DFT results

Task: estimate the r²SCAN result for Cl on O's site in Si2ON2 (Cmc21).
Answer: d$_{min}$(Cl–Si), q = -1 2.44 angstrom and magnitude of the Cl displacement from its lattice site for defect charge -1 1.87 angstrom

Q: What does DD-RSH-CAM give for interstitial Cl in FeSi-type RuSi (P213)?
A: The d$_{min}$(Cl–Si), q = +1 is 2.09 angstrom and the d$_{min}$(Cl–Si), q = 0 is 2.09 angstrom.

Q: What does DD-RSH-CAM give for Cl on O's site in ZrSiO4 (I41/amd)?
A: The d$_{min}$(Cl–Si), q = +1 is 2.05 angstrom, the magnitude of the Cl displacement from its lattice site for defect charge +1 is 0.27 angstrom, the d$_{min}$(Cl–Zr), q = -1 is 2.39 angstrom and the magnitude of the Cl displacement from its lattice site for defect charge -1 is 0.22 angstrom.

Q: What does HSE06 give for chlorine at a substitutional site in diamond cubic silicon (Fd$\bar{3}$m)?
A: The d$_{min}$(Cl–Si), q = 0 is 2.33 angstrom and the magnitude of the Cl displacement from its lattice site for defect charge 0 is 0.60 angstrom.